Computed values

Calculations on the reaction H2S(g) → SH* + H* (dissociative adsorption) at neighbouring atoms of two dimers in one row (bare Si and bare Si) on clean silicon (001) surface with a 2×1 reconstruction (2.36 nm² surface cell) with r²SCAN+rVV10 (remark: this method missed its lab check on barriers; no saddle was found; the barrier from the intact adsorbed state is unknown) yield an activation energy relative to the initial point of the path of 0.00 eV.
Calculations on the etch step (*O)Si(CH3)3 + HF(g) + HF(g) → *OH + HF(g) + SiF(CH3)3(g) (HF breaking the last Si-O back bond, with a second HF as the proton's relay) on trimethylsilyl-passivated SiO2 (101) surface (α-cristobalite model) with 2.4 ≡Si-O-SiMe3 and 2.4 OH per nm² (1.63 nm² surface cell) with rev-vdW-DF2//r²SCAN+rVV10 (remark: r2SCAN+rVV10 missed its lab check on barriers; a higher saddle may lie on the way) yield an intrinsic barrier from the adsorbed state of 1.43 eV, a relative energy of the transition state, with the separated reactants as zero of 0.17 eV and a reverse activation barrier relative to the adsorbed products of 1.45 eV.
With rev-vdW-DF2//r²SCAN+rVV10, we obtain for the etch step (*GeH)(*Si)2SiH + HF(g) → (*GeH)(*Si)SiHF + *SiH (HF breaking the Si-Si back bond) on H-terminated Si0.5Ge0.5(100)-(2×1) with one H per dimer atom (1.22 nm² surface cell, reaction at Si breaking its 2.36 Å bond, initial-state bond distances 1.49 Å (H), 2.35 Å (Si), 2.36 Å (Si) and 2.46 Å (Ge)) (remark: r2SCAN+rVV10 missed its lab check on barriers; one random arrangement of the alloy) a ΔE‡ relative to the adsorbed reactants of 1.48 eV, a transition-state energy minus the sum of the isolated reactant energies of 1.26 eV and a reverse activation energy of 1.79 eV.